methylated amorphous SiO₂ with 2.8 Si-CH₃/nm² and 1.4 OH/nm² (model of SiOCH), inhibitor layer of trimethoxy(phenyl)silane (bound by SiPh(OMe)3 + H* → SiC8H11O2* + CH4O), A = 1.45 nm² per cell
functional: rev-vdW-DF2//r2SCAN+rVV10
remark: r2SCAN+rVV10 missed its lab check on layers' densities and losses; another form might fill its gaps; one patch of a glass that a learned potential made; the slab may have a lower form; this layer may not form
saturation coverage, until sites run out or further molecules gain over 0.5 eV less than the first: 0.7 molecules per nm²

monoclinic (P21/c) ZrO2 with Ce on 6.25% of the cation sites, with the dopants filling adjacent cation planes in turn, normal to the polar phase's c axis, stress-free, Zr30Ce2O64 cell
functional: HSE06 on r2SCAN+rVV10 geometries
remark: not checked against measurements
theoretical electronic band gap (counting any defect levels): 4.00 eV

the gas-phase dissociative electron attachment e⁻ + HNiPr2 → (CH3)2CHNHCH(CH2)CH3⁻ + H, parent molecule: diisopropylamine
functional: ωB97M-V//ωB97X-D3(BJ)
remark: not checked against measurements
thermochemical onset at 0 K: 3.94 eV

CaAuCd (Pnma, No. 62), r2SCAN-relaxed structure, b < a < c
functional: DFT (PBEsol)
G/A (ballistic) across (001): 0.425 ×10¹⁵ S/m²
G/A (ballistic) across (100): 0.401 ×10¹⁵ S/m²
G/A (ballistic) across (010): 0.462 ×10¹⁵ S/m²
G/A (ballistic) across (110): 0.485 ×10¹⁵ S/m²
G/A (ballistic) across (101): 0.416 ×10¹⁵ S/m²
G/A (ballistic) across (011): 0.479 ×10¹⁵ S/m²

(2×2) phase of fcc-site O on Ir(111) at 1/4 ML coverage, O atom (in CO; bonded to C) of reacted COS (split into CO (on Ir) and S (on Ir)), surface coverage 0.98 nm⁻²
functional: r2SCAN on r2SCAN+rVV10 geometries
remark: other products may be lower
ground-state q_Bader(O): -1.11 e
Bader charge on O in the core-hole state, including the charge of the hole: -0.69 e
gain in QTAIM electron population of the adsorbate due to the core hole (exaggerates the charge transfer): 0.90

BaPd₂As₂ (P4/mmm, No. 123), r2SCAN-relaxed structure
functional: LAK
ρλ along the a axis at constant λ: 19.1 ×10⁻¹⁶ Ω m²
resistivity–mean free path product for transport along c, constant-λ approximation: 36.2 ×10⁻¹⁶ Ω m²
resistivity scaling figure of merit ρλ (constant-λ approximation, from orientation-averaged σ): 22.7 ×10⁻¹⁶ Ω m²

the transition state of the gas-phase reaction Al(CH3CH(CH3)O)(CH3)2 + Si(OOH)(OSiH3)3 → Al(OOSi(OSiH3)3)(CH3CH(CH3)O)(CH3) + CH4, singlet path; second reactant: a molecular model of a hydroperoxide; surface modeled: silica
functional: ωB97X-D3(BJ)
remark: another of the model's groups binds in the highest saddle, which may lie too low
r_H–C (forming bond): 1.41 Å
Mayer's bond order for the nascent hydrogen-carbon bond: 0.44

dissociation of [Cu(C₂O₄)(H₂O)]⁻ into [Cu(C₂O₄)(OH)]²⁻ and H⁺ in water, ligand, in any protonation state: oxalate
functional: ωB97M-V/SMD//B3LYP-D4 with no outer waters and a literature proton hydration energy
remark: this method missed its lab check; the method's mean absolute error on like measurements is 4.1 log units
acid dissociation constant (pKa) at 25 °C: 10.7
ΔrG° at 25 °C: 60.9 kJ/mol

clean (001) surface of C54-type TiSi₂, MoO2Cl2 adsorbed on a full inhibitor layer of pyridine (bound by pyridine → C5H4N* + H*; 3.8 per nm²), A = 1.57 nm² per cell
functional: transition-state theory on optB88-vdW//r2SCAN+rVV10
remark: not checked against measurements; it binds more strongly between the inhibitors; the adsorbed precursor is ionized, so this holds only at about one per cell; the slab has a lower form; with estimated vibrations
kB T² d ln k_des/dT for molecular desorption at 400 °C: 1.20 eV
log10 of the molecular desorption rate constant in s⁻¹ at 250 °C: 4.8
log10 of the molecular desorption rate constant in s⁻¹ at 400 °C: 7.4
log10 of the molecular desorption rate constant in s⁻¹ at 550 °C: 9.1

gas-phase dissociative electron attachment e⁻ + CuCl(CNMe) → CuCl + CNMe⁻ (as loosely held pieces), CNMe: methyl isocyanide
functional: PBE0-D3(BJ)//ωB97X-D3(BJ)
remark: not checked against measurements
thermochemical onset at 0 K: 2.63 eV

Hf₀.₅Zr₀.₅O₂ (polar orthorhombic Pca2₁) doped with Al on 6.25% of the cation sublattice and charge-balanced by vacancies on 1.56% of O sites, coherent with the (001) plane of the polar phase at +3% biaxial strain, in its own most stable orientation, one SQS supercell (Hf₁₅Zr₁₅Al₂O₆₃)
functional: HSE06 on r2SCAN+rVV10 geometries
remark: not checked against measurements
theoretical electronic band gap (counting any defect levels): 5.08 eV

m-ZrO₂(1̄11), clean surface, reaction Zr* + SiBr4(g) → [1 Si in Zr's place]* + ZrBr4(g) at a top Zr atom (originally bonded to 6 O), surface area of 1.33 nm² per cell
functional: HSE06-D3(BJ)//r2SCAN+rVV10
remark: not checked against measurements
reaction energy of the conversion: 0.89 eV

Sb-substituted R3m InGaZnO₄ (Ga-site fraction 4%, dopant density 4.9×10²⁰ cm⁻³), crystal with separate Ga and Zn layers, neutral dopants in a periodic supercell, undoped r2SCAN lattice parameters, without SOC
functional: LAK on r2SCAN geometries
remark: not checked against measurements; the conduction band edge is ill-defined
doping-induced shift of the lowest level of the split conduction band edge: -0.496 eV
Bloch spectral weight of the lowest-lying level of the split CB edge: 56 %
energy shift on doping of the second-lowest component of the split conduction band minimum: 0.473 eV
spectral weight (split conduction band edge, 2nd-lowest level): 43 %

SiMe3Cl adsorbed on Si(111), with one H on each top Si atom, coverage 0.87 per nm², intact
functional: CCSD(T)-corrected RPA+rSE//r2SCAN+rVV10
remark: not checked against measurements
adsorption energy, defined as E(adsorbate/surface) − E(surface) − E(free adsorbate): -0.27 eV

AlCl adsorbed on the Rh(111) surface
functional: rev-vdW-DF2
remark: this method missed its lab check
energy of adsorption (negative = exothermic): -3.33 eV
ΔEf (vs. Al(s), HCl(g), H₂(g)): -2.95 eV

amorphous phase of InGaZnO₄ (3 K/ps quench), H atom (neighbours In at 1.92 Å (which has 5 O), In at 1.99 Å (5 O); nearest O at 2.61 and 2.62 Å) at an O vacancy holding two H (charge +2; as one H on metal and a hydroxyl; the missing O was bonded to 3 In and 1 Zn; nearest metals In at 2.1 Å, In at 2.1 Å, In at 2.6 Å, Zn at 2.7 Å and Ga at 3.2 Å)
functional: LAK on r2SCAN geometries
remark: such values missed their lab check, which had only other elements; a learned potential made the glass
²H quadrupole coupling C_Q (eQV_zz/h): 0.058 MHz
ηQ: 0.12

pristine Ru(0001), intact adsorbed HCOOH, surface coverage 0.99 nm⁻²
functional: r2SCAN on r2SCAN+rVV10 geometries
remark: at best metastable, as a reacted form is lower
Φ (with adsorbate): 4.41 eV

LaIr₃B₂ (P6/mmm, No. 191), r2SCAN-relaxed structure
functional: r2SCAN + Boltzmann transport with a constant mean free path
remark: this method missed its lab check; so anisotropic that a polycrystal's value can lie far from the mean
ordinary RH (B ∥ a, B → 0, 295 K): 1.60 ×10⁻¹⁰ m³/C
low-field ordinary Hall coefficient RH at 295 K for B ∥ c: 6.30 ×10⁻¹⁰ m³/C
direction-averaged ordinary low-field Hall coefficient RH at 295 K (negative for electrons): 3.16 ×10⁻¹⁰ m³/C

bare TiO₂ anatase (101) surface, F atom (bonded to 2 Ti of the surface) of reacted F2 (split into 2 × F (on Ti)), surface coverage 0.86 nm⁻²
functional: PBEsol ΔSCF on r2SCAN+rVV10 geometries
remark: its lab check passed, but had no case like this; other products may be lower
F 1s BE (vs. E_vac of the adsorbate-free surface, one-point calibration to experiment): 690.18 eV

gaseous CH2=NH⁺, doublet, cation of: methanimine
functional: ωB97X-D3(BJ)
Hirshfeld group charge of CH₂: 0.59 e
Hirshfeld group charge of NH: 0.41 e
Hirshfeld spin population on the CH₂ group: 0.19
Hirshfeld spin population on the NH group: 0.81

elementary step CHCHCHCHCC* + * → CCHCHCHCC* + H* on tetragonal WSi₂(112) with Si termination
functional: rev-vdW-DF2
remark: this method missed its lab check; the surface itself rearranges
activation energy from the adsorbed reactant: 1.22 eV

gaseous Cu(C5Me5)
functional: ωB97M-V//PBE0-D3(BJ)
multiplicity of the most stable spin state: 1

*Al(C₂H₅)₃I → *Al(C₂H₅)₃ + *I on Al₃Ti(110) (Al-terminated)
functional: harmonic transition-state theory on RPBE//rev-vdW-DF2
remark: only an estimate, as no saddle converged; a reactant or product has no intact minimum
log10(kf/s⁻¹) at 200 °C: 10.4
log10(kf/s⁻¹) at 300 °C: 10.9
log10(kf/s⁻¹) at 400 °C: 11.3

the reaction CH2CHCHCH2* → CH2CHCHCH* + H* on Al-terminated θ-CuAl2(001)
functional: harmonic transition-state theory on r2SCAN+rVV10//rev-vdW-DF2
remark: the same calculation in rev-vdW-DF2 missed its lab check on barriers
log10(kf/s⁻¹) at 200 °C: -3.4
log10(kf/s⁻¹) at 300 °C: -0.5
log10(kf/s⁻¹) at 400 °C: 1.6
log10(k_rev/s⁻¹) at 300 °C, per site at unit coverages: 2.4
log10 of the reaction probability per gas-surface collision at 300 °C: -2.1